Computed values

compound, space group, case, theory, remark, result, observed
hexagonal WZrS4, P-6m2, +3% biaxial strain in the (0001) plane, PBE+D3(BJ), "doubtful: the k-mesh, or the interpolation on it, may be too coarse", N(E) within ~0.2 eV of EF 0.199 states/eV per atom, -
hexagonal Ni6Si2Ge, P-6, at 15 GPa, PBEsol, -, N(E) within ~0.2 eV of EF 0.399 states/eV per atom, -
tetragonal MnFeCo2, P4mm, "+1% uniaxial strain along [100], other dimensions held", r2SCAN, -, N(E) within ~0.2 eV of EF 0.712 states/eV per atom; mean carrier speed at the Fermi energy 3.389 10⁵ m/s; near-EF spin polarization -37.03 %; largest atomic spin magnetic moment 3.024 μB, -
fluorite-type CoSi2, Fm-3m, -0.8% biaxial strain in the (110) plane, PBE, -, N(E) within ~0.2 eV of EF 0.331 states/eV per atom; mean carrier speed at the Fermi energy 7.604 10⁵ m/s, -
TiSnSe4, -, "two-dimensional (2D) nanosheet, -1% biaxial strain in its plane", PBE, -, "N(E) within ~0.2 eV of EF 0.232 states/eV per atom; E_strain 1.884 meV atom⁻¹; average in-plane stress σ2D (+ tensile, − compressive) -0.748 N/m", -
L12 AgPt3, Pm-3m, -1.5% uniaxial strain along [001], PBEsol, -, N(E) within ~0.2 eV of EF 0.904 states/eV per atom; mean carrier speed at the Fermi energy 4.301 10⁵ m/s; E_strain 1.259 meV atom⁻¹; uniaxial stress σ (positive in tension) -1.760 GPa, -
cubic RuSi2, Fm-3m, -, vdW-DF-cx, -, N(E) within ~0.2 eV of EF 0.774 states/eV per atom; mean carrier speed at the Fermi energy 5.372 10⁵ m/s, -
La2SbBi, R-3m, -, WC, -, N(E) within ~0.2 eV of EF 0.158 states/eV per atom; mean carrier speed at the Fermi energy 5.014 10⁵ m/s, -
RhPt, R-3m, -, PBEsol, -, N(E) within ~0.2 eV of EF 1.679 states/eV per atom; mean carrier speed at the Fermi energy 4.362 10⁵ m/s, -
rhombohedral CuSbSe2, R3m, at 1 GPa, PBE, -, N(E) within ~0.2 eV of EF 0.447 states/eV per atom; mean carrier speed at the Fermi energy 3.729 10⁵ m/s, -
monoclinic In2Sn5, C2/m, +2% uniaxial strain along [100], SCAN, -, N(E) within ~0.2 eV of EF 0.472 states/eV per atom, -
AuHgSn8, C222, +1.6% uniaxial strain along [100], PBE, doubtful, N(E) within ~0.2 eV of EF 0.366 states/eV per atom, -
tetragonal ordered Hf0.5Ti0.5N, P4/mmm, -, PBE, -, N(E) within ~0.2 eV of EF 0.415 states/eV per atom; mean carrier speed at the Fermi energy 7.323 10⁵ m/s; Hill shear modulus 171.0 GPa; Hill-averaged Young's modulus 423.3 GPa; stiffness matrix element C11 493.1 GPa; stiffness matrix element C12 201.4 GPa, -
tetragonal BiInN2, P4/mmm, -, PBE, -, N(E) within ~0.2 eV of EF 0.203 states/eV per atom; mean carrier speed at the Fermi energy 6.820 10⁵ m/s; Hill shear modulus 71.42 GPa; Hill-averaged Young's modulus 181.6 GPa; stiffness matrix element C11 218.8 GPa; stiffness matrix element C12 92.43 GPa, -
trigonal VSnS2Se2, P3m1, +1.6% biaxial strain in the (0001) plane, LDA (VWN), -, N(E) within ~0.2 eV of EF 0.465 states/eV per atom; near-EF spin polarization 77.47 %; largest atomic spin magnetic moment 1.135 μB, -
hexagonal ZnTe, P6_3/mmc, at 1 GPa, PBE, -, N(E) within ~0.2 eV of EF 0.255 states/eV per atom; mean carrier speed at the Fermi energy 5.650 10⁵ m/s, -
tetragonal TiVFe2, P4/mmm, +3.6% uniaxial strain along [001], LAK, doubtful, N(E) within ~0.2 eV of EF 0.611 states/eV per atom; mean carrier speed at the Fermi energy 4.107 10⁵ m/s; near-EF spin polarization 20.05 %; largest atomic spin magnetic moment 2.023 μB, -
tetragonal TaNb2W4Al, P4/mmm, +3.6% biaxial strain in the (110) plane, PBE+SOC, -, N(E) within ~0.2 eV of EF 0.833 states/eV per atom, -
tetragonal Sr2RuSnO6, I4/m, +1.5% uniaxial strain along [110], PBEsol, -, N(E) within ~0.2 eV of EF 0.481 states/eV per atom; near-EF spin polarization -99.52 %; largest atomic spin magnetic moment 1.379 μB; E_strain 1.746 meV atom⁻¹; uniaxial stress σ (positive in tension) 3.170 GPa, -
rhombohedral Na2I3, R-3c, at 8 GPa, PBE, -, N(E) within ~0.2 eV of EF 0.626 states/eV per atom, -
trigonal HfZrVN3, P3m1, "-2.4% biaxial strain in the (0001) plane, other dimensions held", r2SCAN, doubtful, N(E) within ~0.2 eV of EF 0.455 states/eV per atom; E_strain 25.26 meV atom⁻¹; mean biaxial stress (tension positive) -16.30 GPa, -
Ge2Ti2Te5, P-3m1, -0.75% biaxial strain in the (11-20) plane, LDA, -, N(E) within ~0.2 eV of EF 0.735 states/eV per atom, -
Hf4W2BN, P-3m1, -, PBE, -, N(E) within ~0.2 eV of EF 1.024 states/eV per atom, -
AgInOS, P3m1, at 1 GPa, PW91, -, N(E) within ~0.2 eV of EF 0.421 states/eV per atom; mean carrier speed at the Fermi energy 2.757 10⁵ m/s, -
rhombohedral CoSnSb2, R3m, -, PBEsol, -, N(E) within ~0.2 eV of EF 0.846 states/eV per atom; mean carrier speed at the Fermi energy 4.035 10⁵ m/s, -
rhombohedral Co3Pd, R-3m, -3% biaxial strain in the (0001) plane, LDA (VWN), -, N(E) within ~0.2 eV of EF 1.073 states/eV per atom; mean carrier speed at the Fermi energy 3.211 10⁵ m/s; near-EF spin polarization -66.88 %; largest atomic spin magnetic moment 1.711 μB, -
face-centered cubic Au, -, -, LDA, -, N(E) within ~0.2 eV of EF 0.280 states/eV per atom; mean carrier speed at the Fermi energy 13.46 10⁵ m/s; Hill shear modulus 25.30 GPa; Hill-averaged Young's modulus 72.76 GPa; stiffness matrix element C11 214.1 GPa; stiffness matrix element C12 186.3 GPa, "shear modulus 28 GPa (hard), Young's modulus 78 GPa (fcc), C11 186 GPa (fcc, single crystal, 298 K), C12 157 GPa (fcc)"
hexagonal Au2In, P6_3/mmc, at 10 GPa, r2SCAN, -, N(E) within ~0.2 eV of EF 0.209 states/eV per atom, -
rhombohedral ordered ZnS0.8Te0.2, R-3m, -, PBEsol, -, N(E) within ~0.2 eV of EF 0.155 states/eV per atom, -
tetragonal NbMoRu6, P4/mmm, +1% biaxial strain in the (001) plane, r2SCAN, -, N(E) within ~0.2 eV of EF 1.011 states/eV per atom; E_strain 3.699 meV atom⁻¹; mean biaxial stress (tension positive) 4.089 GPa, -
tetragonal ZrMoN2, P4/mmm, -, r2SCAN, -, N(E) within ~0.2 eV of EF 0.628 states/eV per atom; mean carrier speed at the Fermi energy 4.877 10⁵ m/s, -
monoclinic ZrRu3Si2Ge2, Pm, on the lattice of ZrPt3Si2Ge2, PBE, -, N(E) within ~0.2 eV of EF 0.610 states/eV per atom, -